Computed values

Calculations on As2 Ga3 P1 (space group P3m1) (-0.75% equibiaxial strain in (0001)) with GFN1-xTB (tight binding) yield an elastic strain energy of 1.078 meV/atom and an average in-plane stress (tensile positive) of -1.010 GPa. Calculations on alpha-PbO2 (space group Pbcn) (+2% biaxial strain in the (100) plane) with PET-OMAD-S+D3(BJ) (machine-learned potential) yield an elastic strain energy of 2.781 meV/atom and an average in-plane stress (tensile positive) of 1.657 GPa. With PET-OMat-S (machine-learned potential), we obtain for a 2D slab of Se2 Ti1 (in-plane ε_xx = ε_yy = +1.2%) an elastic strain energy of 2.182 meV/atom and an average in-plane stress (tensile positive) of 0.804 N/m. Calculations on Al1 Ga1 P1 Sb1 (space group Pmm2) (-1% equibiaxial strain in (010)) with LDA yield an elastic strain energy of 2.192 meV/atom and an average in-plane stress (tensile positive) of -1.469 GPa. Calculations on C1 Cu2 N2 (space group I4/mmm) (-2.25% equibiaxial strain in (100)) with WC yield an elastic strain energy of 7.120 meV/atom and an average in-plane stress (tensile positive) of -3.979 GPa. With rev-vdW-DF2, we obtain for Ge2 Sb1 Sc1 Te5 (space group P3m1) (-0.5% equibiaxial strain in (0001)) an elastic strain energy of 0.372 meV/atom and an average in-plane stress (tensile positive) of -0.413 GPa. Calculations on rhombohedral CsGeBr3 (space group R3m) (-1% biaxial strain in the (0001) plane) with GGA-PBE yield an elastic strain energy of 0.402 meV/atom and an average in-plane stress (tensile positive) of -0.157 GPa. Calculations on Ba1 Hf2 O6 Sr1 (space group P4/mmm) (-0.8% equibiaxial strain in (110)) with CHGNet 0.3.0 (machine-learned potential) yield an elastic strain energy of 1.586 meV/atom and an average in-plane stress (tensile positive) of -2.221 GPa.